With r2SCAN meta-GGA, we obtain for an O atom (bonded to 1 In and 2 Ga; 3.08 Å from the defect) at an O vacancy (charge 0; the missing O was bonded to 1 In, 1 Ga and 1 Zn; nearest metals In at 1.7 Å, Ga at 1.7 Å, Zn at 2.4 Å, Ga at 3.0 Å and Zn at 3.7 Å) in low-density amorphous InGaZnO4 (4.75 g/cm³) (remark: such values missed their lab check; a learned potential made the glass) a nuclear quadrupole coupling constant C_Q of ¹⁷O of 4.67 MHz and a quadrupolar asymmetry of 0.54.